Simulation summary

HSE06+BSE gives Rb2TlSbO4 (space group Imm2) (using the Rb2TlPO4 cell parameters) a binding energy of the lowest zero-momentum exciton of 0.786 eV, an E_X (lowest bright state) of 3.257 eV and a RI at 589 nm (incl. excitons) of 2.216.

HSE06+BSE gives Cd2MnCl6 (space group P-31m) a binding energy of the lowest zero-momentum exciton of 0.710 eV and a RI at 589 nm (incl. excitons) of 1.887.